{"formula": "the aqueous cleavage of the Si-N bond of Si(NH2)(OH)2-N(SiH3)2 (a cluster model of silicon nitride) by H3PO4 with H3O⁺", "case": "3 further explicit waters, etchant at 1 mol/L, its parts already together, associative path", "xc": "ωB97M-V/SMD//B3LYP-D4", "remark": "this method missed its lab check; the change with temperature is unreliable; probably overstates the barrier, as another protonated group would leave first; ωB97M-V's Si-N barriers are far below those from measured etch rates", "effective activation Gibbs energy at 80 °C (maximum rise above the lowest preceding minimum, reactants included) [kJ/mol]": 50.1, "log10 of the pseudo-first-order Eyring rate constant per bond in s⁻¹ at 80 °C and 1 mol/L preassociated etchant": 5.5, "effective activation Gibbs energy at 160 °C (maximum rise above the lowest preceding minimum, reactants included) [kJ/mol]": 53.9, "log10 of the pseudo-first-order Eyring rate constant per bond in s⁻¹ at 160 °C and 1 mol/L preassociated etchant": 6.5}
{"formula": "acid hydrolysis of the Si–O bond in SiF3-OZr(OH)3 (zirconium silicate cluster model) with H3O⁺ in aqueous solution", "case": "plus 3 explicit H2O, etchant conc. 1 M, proceeding associatively", "xc": "ωB97M-V/SMD//B3LYP-D4", "remark": "this method missed its lab check; the change with temperature is unreliable; the metal has fewer neighbors than in many solids, so may react far more easily than its film; the metal may hold too few waters; forms with a further bridge, which can be much lower, were left out", "effective activation Gibbs energy at 80 °C (maximum rise above the lowest preceding minimum, reactants included) [kJ/mol]": 60.1, "log10 of the pseudo-first-order Eyring rate constant per bond in s⁻¹ at 80 °C and 1 mol/L etchant": 4.0, "effective activation Gibbs energy at 160 °C (maximum rise above the lowest preceding minimum, reactants included) [kJ/mol]": 64.7, "log10 of the pseudo-first-order Eyring rate constant per bond in s⁻¹ at 160 °C and 1 mol/L etchant": 5.2}
{"formula": "the aqueous cleavage of the Ga-O bond of GaF2(H2O)-OGa(OH)2(H2O) (a cluster model of Ga2O3) by HCl", "case": "3 further explicit waters, etchant at 1 mol/L, its parts already together, a path on which the metal first binds the new group", "xc": "ωB97M-V/SMD//B3LYP-D4", "remark": "this method missed its lab check; the change with temperature is unreliable; the metal has fewer neighbors than in many solids, so may react far more easily than its film; the metal may hold too few waters; ωB97M-V's barriers on metals are below measured ones; forms with a further bridge, which can be much lower, were left out", "effective activation Gibbs energy at 80 °C (maximum rise above the lowest preceding minimum, reactants included) [kJ/mol]": 36.9, "log10 of the pseudo-first-order Eyring rate constant per bond in s⁻¹ at 80 °C and 1 mol/L preassociated etchant": 7.4}
{"formula": "cleavage of the Al–N bond by aqueous OH⁻ in the Al(OH)2(H2O)-NH2 cluster model of AlN", "case": "3 additional explicit water molecules, 1 M etchant, hydrolysis", "xc": "ωB97M-V/SMD//B3LYP-D4", "remark": "this method missed its lab check; the change with temperature is unreliable; the metal has fewer neighbors than in many solids, so may react far more easily than its film; the metal may hold too few waters; ωB97M-V's barriers on metals are below measured ones", "effective activation Gibbs energy at 80 °C (maximum rise above the lowest preceding minimum, reactants included) [kJ/mol]": 2.8, "log10 of the pseudo-first-order Eyring rate constant per bond in s⁻¹ at 80 °C and 1 mol/L etchant": 12.4}
{"formula": "aqueous Ge(GeH3)3-H + NH2O⁻ reaction (Ge–H scission in a cluster model of Ge)", "case": "3 extra explicit H2O, [etchant] = 1 M, direct route, no adduct", "xc": "ωB97M-V/SMD//B3LYP-D4", "remark": "this method missed its lab check; the change with temperature is unreliable; ωB97M-V's barriers for Ge and SiGe are far above those from measured etch rates", "effective activation Gibbs energy at 80 °C (maximum rise above the lowest preceding minimum, reactants included) [kJ/mol]": 131.6, "log10 of the pseudo-first-order Eyring rate constant per bond in s⁻¹ at 80 °C and 1 mol/L etchant": -6.6}
{"formula": "Si–H bond of SiH(CH3)2–H, a cluster model of hydrogen-rich SiC or SiCO, cleaved by HF2⁻ in water", "case": "3 extra explicit H2O, [etchant] = 1 M, direct route, no adduct", "xc": "ωB97M-V/SMD//B3LYP-D4", "remark": "this method missed its lab check; the change with temperature is unreliable", "effective activation Gibbs energy at 80 °C (maximum rise above the lowest preceding minimum, reactants included) [kJ/mol]": 89.3, "log10 of the pseudo-first-order Eyring rate constant per bond in s⁻¹ at 80 °C and 1 mol/L etchant": -0.3}
{"formula": "reaction Si(OH)3-OAl(OH)2(H2O) + HF (aqueous Si–O cleavage, Al silicate cluster model)", "case": "plus 3 explicit H2O, etchant conc. 1 M, proceeding associatively", "xc": "ωB97M-V/SMD//B3LYP-D4", "remark": "this method missed its lab check; the change with temperature is unreliable; the metal has fewer neighbors than in many solids, so may react far more easily than its film; the metal may hold too few waters; forms with a further bridge, which can be much lower, were left out", "effective activation Gibbs energy at 80 °C (maximum rise above the lowest preceding minimum, reactants included) [kJ/mol]": 46.7, "log10 of the pseudo-first-order Eyring rate constant per bond in s⁻¹ at 80 °C and 1 mol/L etchant": 6.0}
{"formula": "the aqueous cleavage of the Si-O bond of Si(OSiH3)2(OH)-OH (a cluster model of SiO2) by F⁻ with NH4⁺", "case": "3 further explicit waters, etchant at 1 mol/L, its parts already together, associative path", "xc": "ωB97M-V/SMD//B3LYP-D4", "remark": "this method missed its lab check; the change with temperature is unreliable", "effective activation Gibbs energy at 80 °C (maximum rise above the lowest preceding minimum, reactants included) [kJ/mol]": 72.9, "log10 of the pseudo-first-order Eyring rate constant per bond in s⁻¹ at 80 °C and 1 mol/L preassociated etchant": 2.1}
{"formula": "H2PO4⁻ pathway for Si–O cleavage of the SiO_xN_y model cluster Si(NH2)(OH)2-OSiH3 in water", "case": "plus 3 explicit H2O, etchant conc. 1 M, proceeding associatively", "xc": "ωB97M-V/SMD//B3LYP-D4", "remark": "this method missed its lab check; the change with temperature is unreliable; probably overstates the barrier, as another protonated group would leave first", "effective activation Gibbs energy at 80 °C (maximum rise above the lowest preceding minimum, reactants included) [kJ/mol]": 75.3, "log10 of the pseudo-first-order Eyring rate constant per bond in s⁻¹ at 80 °C and 1 mol/L etchant": 1.7, "effective activation Gibbs energy at 160 °C (maximum rise above the lowest preceding minimum, reactants included) [kJ/mol]": 76.8, "log10 of the pseudo-first-order Eyring rate constant per bond in s⁻¹ at 160 °C and 1 mol/L etchant": 3.7}
{"formula": "H2O2 cleavage of the In-N bond in In(OH)2(H2O)-NHIn(OH)2(H2O), a cluster model of InN, in aqueous solution, with the O-O bond of H2O2 left intact", "case": "3 additional explicit waters, etchant concentration 1 mol/L, via initial coordination of the entering group to the metal", "xc": "ωB97M-V/SMD//B3LYP-D4", "remark": "this method missed its lab check; the change with temperature is unreliable; the metal has fewer neighbors than in many solids, so may react far more easily than its film; the metal may hold too few waters; ωB97M-V's barriers on metals are below measured ones; forms with a further bridge, which can be much lower, were left out", "effective activation Gibbs energy at 80 °C (maximum rise above the lowest preceding minimum, reactants included) [kJ/mol]": 60.4, "log10 of the pseudo-first-order Eyring rate constant per bond in s⁻¹ at 80 °C and 1 mol/L etchant": 3.9}
{"formula": "the aqueous cleavage of the Si-H bond of Si-H on the dimer of a nine-atom cage cut from Si(100) and capped with H (a cluster model of silicon) by OH⁻ with N(CH3)4⁺", "case": "3 further explicit waters, etchant at 1 mol/L, its parts already together, associative path", "xc": "ωB97M-V/SMD//B3LYP-D4", "remark": "this method missed its lab check; the change with temperature is unreliable", "effective activation Gibbs energy at 80 °C (maximum rise above the lowest preceding minimum, reactants included) [kJ/mol]": 76.5, "log10 of the pseudo-first-order Eyring rate constant per bond in s⁻¹ at 80 °C and 1 mol/L preassociated etchant": 1.6}
{"formula": "wet chemical oxidation of the Si-Si bond in silicon (cluster model SiF3-SiH2F) by aqueous HO2⁻", "case": "reactants plus 3 explicit H2O, etchant conc. 1 M, multistep oxidative route", "xc": "ωB97M-V/SMD//B3LYP-D4", "remark": "this method missed its lab check; the change with temperature is unreliable", "effective activation Gibbs energy at 80 °C (maximum rise above the lowest preceding minimum, reactants included) [kJ/mol]": 48.1, "log10 of the pseudo-first-order Eyring rate constant per bond in s⁻¹ at 80 °C and 1 mol/L etchant": 5.8}
{"formula": "cleavage of the Si–N bond by aqueous HF2⁻ in the Si(NH2)3-NHBH2 cluster model of SiBN", "case": "plus 3 explicit H2O, etchant conc. 1 M, proceeding associatively", "xc": "ωB97M-V/SMD//B3LYP-D4", "remark": "this method missed its lab check; the change with temperature is unreliable; probably overstates the barrier, as another protonated group would leave first; ωB97M-V's Si-N barriers are far below those from measured etch rates", "Gibbs free energy barrier at 80 °C (largest rise from the reactants or any preceding minimum, including off-path minima) [kJ/mol]": 79.9, "log10 of the pseudo-first-order Eyring rate constant per bond in s⁻¹ at 80 °C and 1 mol/L etchant": 1.1}
{"formula": "hydrolysis of the Si–C bond of Si(OH)3-CH3 (a low-k organosilicate cluster model) in aqueous solution", "case": "6 explicit H2O added, in neat water, dissociative", "xc": "ωB97M-V/SMD//B3LYP-D4", "remark": "this method missed its lab check; the change with temperature is unreliable", "effective activation Gibbs energy at 80 °C (maximum rise above the lowest preceding minimum, reactants included) [kJ/mol]": 208.3, "log10 of the pseudo-first-order Eyring rate constant per bond in s⁻¹ at 80 °C in pure water": -17.9, "effective activation Gibbs energy at 160 °C (maximum rise above the lowest preceding minimum, reactants included) [kJ/mol]": 223.8, "log10 of the pseudo-first-order Eyring rate constant per bond in s⁻¹ at 160 °C in pure water": -14.0}
{"formula": "water attack facilitated by NH3(aq) on the SiN_x model cluster Si(NH2)2(OH)-NH2 with rupture of the Si–N bond", "case": "3 extra explicit H2O, [etchant] = 1 M, direct route, no adduct", "xc": "ωB97M-V/SMD//B3LYP-D4", "remark": "this method missed its lab check; the change with temperature is unreliable; ωB97M-V's Si-N barriers are far below those from measured etch rates", "effective activation Gibbs energy at 80 °C (maximum rise above the lowest preceding minimum, reactants included) [kJ/mol]": 69.1, "log10 of the pseudo-first-order Eyring rate constant per bond in s⁻¹ at 80 °C and 1 mol/L etchant": 2.6}
{"formula": "Si–N bond cleavage in Si(NH2)3-NH2 (silicon nitride cluster model) via acid hydrolysis with aqueous H3O⁺", "case": "plus 6 explicit H2O, etchant conc. 1 M, proceeding associatively", "xc": "ωB97M-V/SMD//B3LYP-D4", "remark": "this method missed its lab check; the change with temperature is unreliable; ωB97M-V's Si-N barriers are far below those from measured etch rates", "Gibbs free energy barrier at 80 °C (largest rise from the reactants or any preceding minimum, including off-path minima) [kJ/mol]": 36.8, "log10 of the pseudo-first-order Eyring rate constant per bond in s⁻¹ at 80 °C and 1 mol/L etchant": 7.4, "Gibbs free energy barrier at 160 °C (largest rise from the reactants or any preceding minimum, including off-path minima) [kJ/mol]": 34.0, "log10 of the pseudo-first-order Eyring rate constant per bond in s⁻¹ at 160 °C and 1 mol/L etchant": 8.9}
{"formula": "aqueous HCl-assisted H2O2 oxidation of the Si-H bond of Si(GeH3)3-H, a cluster model for SiGe", "case": "3 extra explicit H2O, preassociated etchant at 1 mol/L, concerted oxidation", "xc": "ωB97M-V/SMD//B3LYP-D4", "remark": "this method missed its lab check; the change with temperature is unreliable; probably too high, as this functional overestimates saddles with a long O-O bond", "effective activation Gibbs energy at 80 °C (maximum rise above the lowest preceding minimum, reactants included) [kJ/mol]": 148.1, "log10 of the pseudo-first-order Eyring rate constant per bond in s⁻¹ at 80 °C and 1 mol/L preassociated etchant": -9.0}
{"formula": "Sn–O bond cleavage in Sn(OH)3-OSn(OH)3 (a cluster model of SnO2) by H2O2 in aqueous solution with the reagent's O–O bond left intact", "case": "3 additional explicit waters, etchant concentration 1 mol/L, via initial coordination of the entering group to the metal", "xc": "ωB97M-V/SMD//B3LYP-D4", "remark": "this method missed its lab check; the change with temperature is unreliable; the metal has fewer neighbors than in many solids, so may react far more easily than its film; the metal may hold too few waters; ωB97M-V's barriers on metals are below measured ones; forms with a further bridge, which can be much lower, were left out", "effective activation Gibbs energy at 80 °C (maximum rise above the lowest preceding minimum, reactants included) [kJ/mol]": 41.1, "log10 of the pseudo-first-order Eyring rate constant per bond in s⁻¹ at 80 °C and 1 mol/L etchant": 6.8}
{"formula": "aqueous Si-O scission with H3PO4 as the etching species (Si(OSiH3)F2-OSiH3 cluster for SiO2)", "case": "no extra explicit waters, [etchant] = 1 mol/L, by an associative mechanism", "xc": "ωB97M-V/SMD//B3LYP-D4", "remark": "this method missed its lab check; the change with temperature is unreliable", "effective activation Gibbs energy at 80 °C (maximum rise above the lowest preceding minimum, reactants included) [kJ/mol]": 73.8, "log10 of the pseudo-first-order Eyring rate constant per bond in s⁻¹ at 80 °C and 1 mol/L etchant": 2.0, "effective activation Gibbs energy at 160 °C (maximum rise above the lowest preceding minimum, reactants included) [kJ/mol]": 89.5, "log10 of the pseudo-first-order Eyring rate constant per bond in s⁻¹ at 160 °C and 1 mol/L etchant": 2.2}
{"formula": "the aqueous cleavage of the Mo-O bond of MoO2(OH)-OMoO2OH (a cluster model of MoO3) by HF with H3O⁺", "case": "3 further explicit waters, etchant at 1 mol/L, its parts already together, a path on which the metal first binds the new group", "xc": "ωB97M-V/SMD//B3LYP-D4", "remark": "this method missed its lab check; the change with temperature is unreliable; rough, as its top isn't a saddle; the metal has fewer neighbors than in many solids, so may react far more easily than its film; the metal may hold too few waters; ωB97M-V's barriers on metals are below measured ones; forms with a further bridge, which can be much lower, were left out", "effective activation Gibbs energy at 80 °C (maximum rise above the lowest preceding minimum, reactants included) [kJ/mol]": 33.9, "log10 of the pseudo-first-order Eyring rate constant per bond in s⁻¹ at 80 °C and 1 mol/L preassociated etchant": 7.8}